First-principles data

At the RPA@r2SCAN level, Hf3ScAs2 (space group P-4m2, no. 115) shows a formation energy per atom of -0.7 eV/atom.